Computed values

## tetragonal Pr2Fe2O3Se2 [I4/mmm]
PBEsol+DMFT results
remark: 4f levels left out
theoretical band-gap energy: 1.9 eV